When Zr$_{5}$N$_{6}$ (C2/m) is calculated with phonons alone in r2SCAN, at 300 K, the r2SCAN electron mean free path at room temperature, including any spin-orbit correction is 3.9 nm and the phonon-limited electrical resistivity at room temperature (r2SCAN, including any spin-orbit correction) is 42.55 μΩ·cm.

We ran r2SCAN+rVV10 on stannite CuZn2InS4 (I-42m) and found that its κ$_{ph}$,a (300 K, r2SCAN BTE) is 14.37 W/mK, its lattice contribution to the thermal conductivity along b at room temperature (Boltzmann transport, r2SCAN meta-GGA) is 14.37 W/mK, its phonon thermal conductivity along the c axis at room temperature from r2SCAN Boltzmann transport calculations is 13.98 W/mK, its phonon mean free path at 50% cumulative lattice thermal conductivity at room temperature (BTE, r2SCAN) is 214.8 nm, its isotopically pure average lattice thermal conductivity at room temperature (r2SCAN, BTE) is 14.48 W/mK and its Γ$_{4ph}$/Γ$_{total}$ of heat-carrying phonons at room temperature (r2SCAN, BTE) is 19.3 %.

When nickel antimonate (P4$_{2}$/mnm) (gap: own, wavelength: 273, period: 110, width: 33, height: 165) is calculated with r2SCAN+U, with independent particles, the refractive index n of the film at 273 nm is 2.28 and the film extinction coefficient at 273 nm is 0.41.

When the (0001) facet of KNd$_{2}$S$_{3}$ (P6$_{3}$/mmc) is calculated with r2SCAN meta-GGA, the surface energy per unit area is 0.53 J/m².

When Nb$_{2}$Ni$_{3}$Se$_{8}$ (Pbam) (temperature: 300, bands: hse06, carriers: electrons, doping: 19) is calculated with perturbation theory (r2SCAN), the electronic dielectric constant supplied to AMSET is 16.4.

When tetragonal silver indium selenide is calculated with HSE06 hybrid DFT, the calculated band gap is 0.93 eV. Experiment gives it a band gap of 1.24 eV (chalcopyrite, 300 K).

When ZnGeAsP (I212121) is calculated with AMSET without the carriers' screening of phonons (r2SCAN's bands fitted to HSE06's, with spin-orbit coupling), the p-type Seebeck coefficient S (10¹⁹ cm⁻³, 900 K, AMSET) is 445 μV/K and the intrinsic hole–polar-phonon scattering rate at 900 K is 34.8 per ps.

When La$_{2}$Pd$_{5}$Ga$_{3}$ (Ibam) is calculated with r2SCAN meta-GGA, the width of the energy window where the principal components of Re ε differ in sign is 0.00 eV, the chroma C* is 3, the lightness index L* is 77, the CIELAB a* is 3, the yellowness (b*) is 2 and the minimum principal-axis plasma energy ħω_p,min is 2.51 eV.